Computed values

MnCr2VSe6 in R-3 was studied in r2SCAN meta-GGA, where its average volume per atom equals 21.0 Å^3/atom. KTaH6 in P-4m2 (nonmagnetic calculation) was studied in GGA-PBE, where its average volume per atom equals 11.1 Å^3/atom. Within r2SCAN meta-GGA, Rh2MnGe in I4/mmm is found to have an average volume per atom of 13.8 Å^3/atom. Within r2SCAN meta-GGA, LiBa4AsSe3 in P3m1 is found to have an average volume per atom of 33.6 Å^3/atom.